The neutral point defect P_As in Y₆As₂PTe₃ in P1̄ (cell size N_atoms = 36) was studied in r²SCAN, where its mean outward displacement of first-shell atoms from the defect site equals -0.061 Å and its maximum host-atom displacement equals 0.068 Å. The neutral point defect Vac_Ga (site 6 of 6) in Ga₆PSb₅ in P3m1 (cell size N_atoms = 36) was studied in r²SCAN, where its mean outward displacement of first-shell atoms from the defect site equals -0.333 Å and its maximum host-atom displacement equals 0.346 Å.